HSE06 gives Os_Mg in rock salt MgO (energetically preferred configuration in each charge state) (remark: the supercell may bias an open shell's anisotropy; not checked against measurements) an ε(+2/+1) − E_VBM at ΔV/V = -1.5% (hydrostatic) of 2.460 eV, an ε(+2/+1) − E_VBM at ΔV/V = +1.5% (hydrostatic) of 2.549 eV, an ε(+2/+1) − E_VBM at -2% (001) biaxial strain, lowest-energy orientation of 2.369 eV, an ε(+2/+1) − E_VBM at +2% (001) biaxial strain, lowest-energy orientation of 2.580 eV, a thermodynamic transition level (+2/+1) relative to the valence band maximum, uniaxial stress along [110] giving -1% strain, energetically preferred orientation of 2.449 eV and a thermodynamic transition level (+2/+1) relative to the valence band maximum, uniaxial stress along [110] giving +1% strain, energetically preferred orientation of 2.481 eV.

HSE06 gives Mn on Si's site in beta-Si3N4 [P63/m] (in its lowest form at each charge) (remark: the supercell may bias an open shell's anisotropy; not checked against measurements) an ε(0/-1) − E_VBM at ΔV/V = -1.5% (hydrostatic) of 1.601 eV, an ε(0/-1) − E_VBM at ΔV/V = +1.5% (hydrostatic) of 1.441 eV, a thermodynamic transition level ε(0/-1) relative to the valence band maximum under -2% biaxial strain in the (001) plane of 1.790 eV, a thermodynamic transition level (0/-1) relative to the valence band maximum, uniaxial stress along [100] giving -1% strain, energetically preferred orientation of 1.508 eV and a thermodynamic transition level (0/-1) relative to the valence band maximum, uniaxial stress along [100] giving +1% strain, energetically preferred orientation of 1.456 eV.

HSE06 predicts that Re_Zr in m-O₂Zr (energetically preferred configuration in each charge state) (remark: the supercell may bias an open shell's anisotropy; not checked against measurements) has an ε(+1/0) − E_VBM at ΔV/V = -1.5% (hydrostatic) of 3.097 eV, an ε(+1/0) − E_VBM at ΔV/V = +1.5% (hydrostatic) of 2.918 eV, a thermodynamic transition level ε(+1/0) relative to the valence band maximum under -2% biaxial strain in the (001) plane of 3.134 eV, a thermodynamic transition level ε(+1/0) relative to the valence band maximum under +2% biaxial strain in the (001) plane of 2.951 eV, a thermodynamic transition level ε(+1/0) relative to the valence band maximum, uniaxial stress along [100] giving -1% strain of 3.055 eV and a thermodynamic transition level ε(+1/0) relative to the valence band maximum, uniaxial stress along [100] giving +1% strain of 2.946 eV.

HSE06 predicts that Nᵢ in bixbyite In₂O₃ [Ia3̄] (energetically preferred configuration in each charge state) (remark: the supercell may bias an open shell's anisotropy; not checked against measurements) has an ε(+3/+2) − E_VBM at ΔV/V = -1.5% (hydrostatic) of 0.914 eV, an ε(+3/+2) − E_VBM at ΔV/V = +1.5% (hydrostatic) of 1.073 eV, an ε(+3/+2) − E_VBM at -2% (001) biaxial strain, lowest-energy orientation of 0.767 eV, an ε(+3/+2) − E_VBM at +2% (001) biaxial strain, lowest-energy orientation of 1.009 eV, a thermodynamic transition level (+3/+2) relative to the valence band maximum, uniaxial stress along [110] giving -1% strain, energetically preferred orientation of 0.941 eV and a thermodynamic transition level (+3/+2) relative to the valence band maximum, uniaxial stress along [110] giving +1% strain, energetically preferred orientation of 0.983 eV.

HSE06 gives O on N's site next to a vacancy of Al in wurtzite AlN [P63mc] (in its lowest form at each charge) (remark: the spin is unsure; not checked against measurements) an ε(0/-1) − E_VBM at ΔV/V = -1.5% (hydrostatic) of 1.971 eV, an ε(0/-1) − E_VBM at ΔV/V = +1.5% (hydrostatic) of 1.951 eV, a thermodynamic transition level ε(0/-1) relative to the valence band maximum under -2% biaxial strain in the (001) plane of 2.145 eV, a thermodynamic transition level ε(0/-1) relative to the valence band maximum under +2% biaxial strain in the (001) plane of 1.736 eV, a thermodynamic transition level (0/-1) relative to the valence band maximum, uniaxial stress along [100] giving -1% strain, energetically preferred orientation of 1.999 eV and a thermodynamic transition level (0/-1) relative to the valence band maximum, uniaxial stress along [100] giving +1% strain, energetically preferred orientation of 1.917 eV.

HSE06 gives F on O's site next to a vacancy of O in α-Al2O3 [R-3c] (in its lowest form at each charge) (remark: the supercell may bias an open shell's anisotropy; not checked against measurements) an ε(0/-1) − E_VBM at ΔV/V = -1.5% (hydrostatic) of 7.193 eV, an ε(0/-1) − E_VBM at ΔV/V = +1.5% (hydrostatic) of 6.966 eV, a thermodynamic transition level ε(0/-1) relative to the valence band maximum under -2% biaxial strain in the (001) plane of 7.128 eV, a thermodynamic transition level ε(0/-1) relative to the valence band maximum under +2% biaxial strain in the (001) plane of 6.701 eV, a thermodynamic transition level (0/-1) relative to the valence band maximum, uniaxial stress along [100] giving -1% strain, energetically preferred orientation of 7.088 eV and a thermodynamic transition level (0/-1) relative to the valence band maximum, uniaxial stress along [100] giving +1% strain, energetically preferred orientation of 6.988 eV.

HSE06 predicts that N_Si in c-Si (energetically preferred configuration in each charge state) has an ε(0/-1) − E_VBM at ΔV/V = -1.5% (hydrostatic) of 0.882 eV, an ε(0/-1) − E_VBM at ΔV/V = +1.5% (hydrostatic) of 0.937 eV, an ε(0/-1) − E_VBM at -2% (001) biaxial strain, lowest-energy orientation of 0.727 eV, an ε(0/-1) − E_VBM at +2% (001) biaxial strain, lowest-energy orientation of 0.769 eV, a thermodynamic transition level (0/-1) relative to the valence band maximum, uniaxial stress along [110] giving -1% strain, energetically preferred orientation of 0.810 eV and a thermodynamic transition level (0/-1) relative to the valence band maximum, uniaxial stress along [110] giving +1% strain, energetically preferred orientation of 0.863 eV.

HSE06 predicts that Os_Si in α-quartz O₂Si [P3₂21] (energetically preferred configuration in each charge state) (remark: the spin is unsure; the supercell may bias an open shell's anisotropy; not checked against measurements) has an ε(0/-1) − E_VBM at ΔV/V = -1.5% (hydrostatic) of 4.629 eV, an ε(0/-1) − E_VBM at ΔV/V = +1.5% (hydrostatic) of 4.593 eV, a thermodynamic transition level ε(0/-1) relative to the valence band maximum under -2% biaxial strain in the (001) plane of 4.603 eV, a thermodynamic transition level ε(0/-1) relative to the valence band maximum under +2% biaxial strain in the (001) plane of 4.647 eV, a thermodynamic transition level (0/-1) relative to the valence band maximum, uniaxial stress along [100] giving -1% strain, energetically preferred orientation of 4.601 eV and a thermodynamic transition level (0/-1) relative to the valence band maximum, uniaxial stress along [100] giving +1% strain, energetically preferred orientation of 4.545 eV.

HSE06 predicts that interstitial Ga in InGaZnO4 [P2/m] (with its cations ordered, in its lowest form at each charge) (remark: the same atoms are lower as another defect; not checked against measurements) has an ε(+3/+1) − E_VBM at ΔV/V = -1.5% (hydrostatic) of 2.817 eV, an ε(+3/+1) − E_VBM at ΔV/V = +1.5% (hydrostatic) of 2.786 eV, a thermodynamic transition level ε(+3/+1) relative to the valence band maximum under -2% biaxial strain in the (001) plane of 2.983 eV, a thermodynamic transition level ε(+3/+1) relative to the valence band maximum under +2% biaxial strain in the (001) plane of 2.622 eV, a thermodynamic transition level ε(+3/+1) relative to the valence band maximum, uniaxial stress along [100] giving -1% strain of 2.812 eV and a thermodynamic transition level ε(+3/+1) relative to the valence band maximum, uniaxial stress along [100] giving +1% strain of 2.789 eV.

HSE06 predicts that Mn on Si's site in Si2N2O [Cmc21] (in its lowest form at each charge) (remark: the supercell may bias an open shell's anisotropy; not checked against measurements) has an ε(-1/-2) − E_VBM at ΔV/V = -1.5% (hydrostatic) of 3.864 eV, an ε(-1/-2) − E_VBM at ΔV/V = +1.5% (hydrostatic) of 3.699 eV, a thermodynamic transition level ε(-1/-2) relative to the valence band maximum under -2% biaxial strain in the (001) plane of 3.937 eV, a thermodynamic transition level ε(-1/-2) relative to the valence band maximum under +2% biaxial strain in the (001) plane of 3.619 eV, a thermodynamic transition level ε(-1/-2) relative to the valence band maximum, uniaxial stress along [100] giving -1% strain of 3.845 eV and a thermodynamic transition level ε(-1/-2) relative to the valence band maximum, uniaxial stress along [100] giving +1% strain of 3.717 eV.

HSE06 gives O_N-V_B in BN [F4̄3m] (energetically preferred configuration in each charge state) (remark: not checked against measurements) an ε(-1/-2) − E_VBM at ΔV/V = -1.5% (hydrostatic) of 2.901 eV, an ε(-1/-2) − E_VBM at ΔV/V = +1.5% (hydrostatic) of 2.827 eV, an ε(-1/-2) − E_VBM at +2% (001) biaxial strain, lowest-energy orientation of 2.661 eV, a thermodynamic transition level (-1/-2) relative to the valence band maximum, uniaxial stress along [110] giving -1% strain, energetically preferred orientation of 2.875 eV and a thermodynamic transition level (-1/-2) relative to the valence band maximum, uniaxial stress along [110] giving +1% strain, energetically preferred orientation of 2.826 eV.

HSE06 predicts that Mg_Ga-Hᵢ in monoclinic Ga₂O₃ (energetically preferred configuration in each charge state) (remark: the supercell may bias an open shell's anisotropy; not checked against measurements) has an ε(+1/0) − E_VBM at ΔV/V = -1.5% (hydrostatic) of 0.481 eV, an ε(+1/0) − E_VBM at ΔV/V = +1.5% (hydrostatic) of 0.525 eV, a thermodynamic transition level ε(+1/0) relative to the valence band maximum under -2% biaxial strain in the (001) plane of 0.478 eV, a thermodynamic transition level ε(+1/0) relative to the valence band maximum under +2% biaxial strain in the (001) plane of 0.425 eV, a thermodynamic transition level ε(+1/0) relative to the valence band maximum, uniaxial stress along [100] giving -1% strain of 0.507 eV and a thermodynamic transition level ε(+1/0) relative to the valence band maximum, uniaxial stress along [100] giving +1% strain of 0.497 eV.